DFT results

According to AM05, the point defect In_Cd in orthorhombic MgCd₂HgTe₄ [Amm2, no. 38] (on 1 of 8 sublattice sites) (remark: doubtful: it includes the strain energy of another functional's geometry) has a substitution energy of 0.67 eV. According to PBEsol, Co substituting for Zn (6-fold site) in Au6Zn8Sn [R-3] (1 in 16) has a substitution energy of 1.65 eV. At the r²SCAN+D3(BJ) level, P substituting for Se (site 1 of 3) in TaW3S2Se6 [P-6m2] (1 in 18) shows a substitution energy of 1.45 eV. At the r²SCAN level, the point defect S_As (site 1 of 5) in monoclinic In₅GaAs₅Sb [Cm, no. 8] (on 1 of 15 sublattice sites) (remark: doubtful) shows a substitution energy of -0.05 eV. According to rVV10, the point defect Au_Ta (site 1 of 2) in 4Hb-TaS₂ (on 1 of 12 sublattice sites) has a substitution energy of 4.34 eV. At the SevenNet-l3i5 (machine-learned potential) level, S substituting for Se in Sr3SeTe2 [C2/m] (1 in 5) shows a substitution energy of -0.03 eV. At the PET-MAD-S 1.6 (machine-learned potential) level, the point defect Zn_Ga (site 1 of 2) in orthorhombic Ga₂AlAs₃ [C222₁, no. 20] (on 1 of 8 sublattice sites) shows a substitution energy of 0.53 eV. At the SCAN+rVV10 level, the point defect Pb_In (5-fold site) in orthorhombic BaIrPdIn₂ [Cmme, no. 67] (on 1 of 12 sublattice sites) (remark: doubtful: it includes the strain energy of another functional's geometry) shows a substitution energy of 0.27 eV. At the r²SCAN level, the point defect Pt_Ni (site 3 of 3) in monoclinic CoNi₄O₈ [C2/m, no. 12] (on 1 of 8 sublattice sites) (remark: doubtful: two programs disagree under PBEsol) shows a substitution energy of 1.58 eV. According to SevenNet-l3i5 (machine-learned potential), Ga substituting for Zn in Y4Ag3Zn [P4/mmm] (1 in 4) has a substitution energy of -0.58 eV. At the rev-vdW-DF2 level, the point defect I_Cl (2-fold site) in tetragonal K₂NaIrCl₆ [I4/m, no. 87] (on 1 of 18 sublattice sites) (remark: doubtful: it includes the strain energy of another functional's geometry) shows a substitution energy of 0.87 eV. According to PBEsol, Si substituting for P in Li2SrAg2P2 [R-3m] (1 in 8) has a substitution energy of 1.25 eV. At the PBEsol level, the point defect Zn_Ga in hexagonal LaRu₂Ga₃ [P6/mmm, no. 191] (on 1 of 18 sublattice sites) shows a substitution energy of 0.46 eV. At the r²SCAN level, the point defect Nb_Ta in tetragonal TaNi₆Zn [P4/mmm, no. 123] (on 1 of 4 sublattice sites) shows a substitution energy of 0.28 eV. At the PET-OMAD-S (machine-learned potential) level, In substituting for Al in Ta2NiAl3 [R-3m] (1 in 12) shows a substitution energy of 1.52 eV. At the BEEF-vdW level, the point defect Cl_P in skutterudite YRu₄P₁₂ (on 1 of 24 sublattice sites) (remark: doubtful: it includes the strain energy of another functional's geometry) shows a substitution energy of 0.63 eV. According to HSE06, the point defect Li_Pd (12-fold site) in tetragonal Pd₅InGe [P4/mmm, no. 123] (on 1 of 20 sublattice sites) has a substitution energy of -0.30 eV. At the HSE06+D3(BJ) level, the point defect Cl_S (site 4 of 7) in trigonal Hf₃TaS₇Se [P3m1, no. 156] (on 1 of 28 sublattice sites) (remark: doubtful: it includes the strain energy of another functional's geometry) shows a substitution energy of -0.62 eV. According to PET-OMat-S (machine-learned potential), the point defect Zn_Al in orthorhombic PtPdAl [Pnma, no. 62] (on 1 of 8 sublattice sites) has a substitution energy of 1.19 eV. At the rev-vdW-DF2 level, Zr substituting for Ta (site 1 of 2) in TaWMoP3 [P-6m2] (1 in 6) (remark: doubtful: it includes the strain energy of another functional's geometry) shows a substitution energy of -0.74 eV. At the r²SCAN level, the point defect Ta_Cd in stannite Cu₂CdGeSe₄ [I4̄2m, no. 121] (on 1 of 4 sublattice sites) shows a substitution energy of 1.48 eV. According to MACE-MPA-0 (machine-learned potential), the point defect Ni_Sn in rock-salt SnTe (on 1 of 16 sublattice sites) has a substitution energy of 0.96 eV. According to PET-OMAD-S (machine-learned potential), the point defect Tl_Pb (site 4 of 4) in triclinic Pb₄Sn₂S₃Se₃ [P1, no. 1] (on 1 of 8 sublattice sites) has a substitution energy of 0.36 eV. At the MACE-MPA-0 (machine-learned potential) level, the point defect P_N (site 1 of 2) in hexagonal In₃BN₄ [P6₃mc, no. 186] (on 1 of 16 sublattice sites) shows a substitution energy of 0.88 eV. According to MACE-MPA-0 (machine-learned potential), Ni substituting for Ir (4-fold site) in La2AgIr3Ge4 [C222] (1 in 9) has a substitution energy of 0.16 eV. According to r²SCAN, In substituting for Al in cubic Laves phase LaAl2 [Fd-3m] (1 in 16) has a substitution energy of -0.02 eV. At the HSE06 level, the point defect Br_Se in alpha-GeSe (on 1 of 16 sublattice sites) (remark: doubtful: it includes the strain energy of another functional's geometry) shows a substitution energy of 0.94 eV. According to r²SCAN, the point defect Li_Cu (next to 8 Al, 1 Cu and 5 Ir) in tetragonal Ir₂Ni₃Cu₃Al₈ [P4mm, no. 99] (on 1 of 6 sublattice sites) has a substitution energy of -0.40 eV. According to PBEsol, the point defect Ga_Al (site 1 of 6) in trigonal RhCu₃Al₆ [P3m1, no. 156] (on 1 of 18 sublattice sites) has a substitution energy of 0.19 eV. According to LDA, Li substituting for Fe in Co2FeAl [Fm-3m] (1 in 8) (remark: doubtful: it includes the strain energy of another functional's geometry) has a substitution energy of 0.19 eV. At the r²SCAN+D3(BJ)-ATM level, Ga substituting for Sn in D019 Ti3Sn [P63/mmc] (1 in 6) shows a substitution energy of 0.01 eV. According to r²SCAN, the point defect W_Sc in cubic Sc₆Si₂C [Fm3̄m, no. 225] (on 1 of 24 sublattice sites) has a substitution energy of 1.62 eV.